| formula | symmetry | theory | remark | net magnetic moment [μB per atom] |
|---|---|---|---|---|
| cubic Sr2RuAlO6 | Fm-3m | PBEsol+SOC | not the ground state | 0.25 |
| FeCoIn | I4mm | GGA-PBEsol | - | 1.32 |
| monoclinic BiCrI6 | C2 | rVV10 | - | 0.38 |
| Cs2RbCoO6 | Fm-3m | GGA-PBEsol | - | 0.60 |